First-principles data

A neutral N vacancy (V$_\text{N}$) in ordered In$_{0.8}$Al$_{0.2}$N (I-4) was studied in r2SCAN with the RPA's correction, where its N vacancy formation energy with RPA correction equals 0.79 eV.